First-principles data

We ran r²SCAN on Mo in Im-3m (pure shear stress on the (112) plane in the [-1-11] direction) and found that its strain energy at 19.2% shear strain is 209.2 meV per atom and its strain energy at 21% shear strain is 237.8 meV per atom. We ran r²SCAN on TiSi2 in Fddd (C54 structure, axes b < a < c, in tension along [011], other stresses relaxed) (remark: past the first instability in r2SCAN) and found that its stored elastic energy at 12.5% elongation is 168.7 meV per atom, its stored elastic energy at 15% elongation is 224.9 meV per atom, its stored elastic energy at 17.5% elongation is 282.9 meV per atom and its stored elastic energy at 20% elongation is 340.0 meV per atom. We ran r²SCAN on BaTiO3 in P4mm (tetragonal perovskite structure, in shear on (010) along [100], other stresses relaxed) (remark: in r2SCAN the structure is unstable, or nearly so, even before it's strained) and found that its strain energy at 1.4% shear strain is 1.0 meV per atom, its strain energy at 3.5% shear strain is 6.5 meV per atom, its strain energy at 7% shear strain is 25.9 meV per atom, its strain energy at 10.5% shear strain is 58.3 meV per atom, its strain energy at 14% shear strain is 103.6 meV per atom and its strain energy at 17.5% shear strain is 162.0 meV per atom. When ZnO in P63mc (wurtzite structure, in shear on (10-10) along [0001], other stresses relaxed) is calculated with r²SCAN (remark: past the first instability in r2SCAN), the strain energy at 31.5% shear strain is 137.6 meV per atom, the strain energy at 32.6% shear strain is 145.6 meV per atom and the strain energy at 35% shear strain is 163.8 meV per atom.